First-principles data

crystal  symmetry  theory  result  expt.
ZnGa₂GeN₄  I4̄2m, No. 121  DFT-r2SCAN  mass density 6.07 g cm⁻³; E_hull (compound itself excluded from the hull) 6 meV per atom; atomisation energy per atom 4.23 eV per atom  -
ordered PbTe₀.₅Se₀.₅  R3̄m, No. 166  r²SCAN+rVV10  mass density 8.17 g cm⁻³; E_hull (compound itself excluded from the hull) 8 meV per atom; atomisation energy per atom 3.40 eV per atom  -
MnCN₂ (manganese carbodiimide)  R3̄m, No. 166  r²SCAN+rVV10  mass density 3.51 g cm⁻³; E_hull (compound itself excluded from the hull) 8 meV per atom; atomisation energy per atom 5.53 eV per atom  -
ZnScCrS4  Imma  DFT-r2SCAN  mass density 3.58 g cm⁻³; E_hull (compound itself excluded from the hull) 30 meV per atom; atomisation energy per atom 4.40 eV per atom  -
PrNi5  P6/mmm  DFT-r2SCAN  mass density 8.67 g cm⁻³; E_hull (compound itself excluded from the hull) -35 meV per atom; total density of states (TDOS) at EF 0.72 per eV per atom  density = 8.55 g/cm³ (CaCu5 type, X-ray density from lattice constants)
La-Co compound La₂Co  C2/m, No. 12  DFT-r2SCAN  mass density 6.52 g cm⁻³; E_hull (compound itself excluded from the hull) 59 meV per atom; atomisation energy per atom 4.20 eV per atom; total density of states (TDOS) at EF 0.65 per eV per atom  -
Eu3PbO  Pm-3m  DFT-r2SCAN  mass density 8.91 g cm⁻³; E_hull (compound itself excluded from the hull) -73 meV per atom; atomisation energy per atom 4.17 eV per atom; total density of states (TDOS) at EF 0.48 per eV per atom  -
Sc-Ir-Zn compound Sc₄Ir₃Zn  I4/mmm, No. 139  DFT-r2SCAN  mass density 10.08 g cm⁻³; E_hull (compound itself excluded from the hull) 15 meV per atom; atomisation energy per atom 5.82 eV per atom; total density of states (TDOS) at EF 0.39 per eV per atom  -
La-Cu compound La₃Cu₁₁  Immm, No. 71  r²SCAN+rVV10  mass density 7.99 g cm⁻³; E_hull (compound itself excluded from the hull) 22 meV per atom; atomisation energy per atom 4.27 eV per atom; total density of states (TDOS) at EF 0.39 per eV per atom  -
Y-Al compound Y₂Al₃  Immm, No. 71  DFT-r2SCAN  mass density 3.77 g cm⁻³; E_hull (compound itself excluded from the hull) 71 meV per atom; atomisation energy per atom 4.27 eV per atom; total density of states (TDOS) at EF 0.58 per eV per atom  -
PrMoN2  Pnma  DFT-r2SCAN  mass density 8.13 g cm⁻³; E_hull (compound itself excluded from the hull) 33 meV per atom; total density of states (TDOS) at EF 0.09 per eV per atom  -
praseodymium tantalum oxide PrTa₃O₉  P2₁/m, No. 11  DFT-r2SCAN  mass density 8.13 g cm⁻³; E_hull (compound itself excluded from the hull) -7 meV per atom  -
zirconium tantalum carbide ZrTa₃C₄  C2/m, No. 12  DFT-r2SCAN  mass density 12.29 g cm⁻³; E_hull (compound itself excluded from the hull) 2 meV per atom; atomisation energy per atom 8.29 eV per atom; total density of states (TDOS) at EF 0.29 per eV per atom  -
Nb-Mo compound Nb₃Mo₇  P4/mmm, No. 123  DFT-r2SCAN  mass density 9.69 g cm⁻³; E_hull (compound itself excluded from the hull) -3 meV per atom; atomisation energy per atom 5.98 eV per atom; total density of states (TDOS) at EF 0.42 per eV per atom  -
V₆O₁₃ (hexavanadium tridecaoxide)  C2/m, No. 12  r²SCAN+U  mass density 3.92 g cm⁻³; E_hull (compound itself excluded from the hull) -2 meV per atom; total density of states (TDOS) at EF 0.10 per eV per atom  density = 3.9 g/cm³ (monoclinic)
mitrofanovite Pt₃Te₄  -  rev-vdW-DF2  mass density 10.88 g cm⁻³; E_hull (compound itself excluded from the hull) -6 meV per atom; total density of states (TDOS) at EF 0.31 per eV per atom  -